| Crystal | Space group | System | Theory | Mean atomic volume [Å3/atom] |
|---|---|---|---|---|
| Y5B | R-3m | - | PBEsol | 27.3 |
| SrMg$_{3}$SnN$_{4}$ (strontium magnesium tin nitride) | Cm | +2.25% biaxial strain parallel to (001) | PBEsol | 14.3 |
| CsNa$_{2}$BiBr$_{6}$ (cesium sodium bismuth bromide) | R3 | +1.2% biaxial strain parallel to (0001) | r²SCAN | 35.9 |
| HgAg$_{2}$GeSe$_{2}$Te$_{2}$ | Fmm2 | uniaxial strain ∥ [100]: +3% | HSE06 | 29.9 |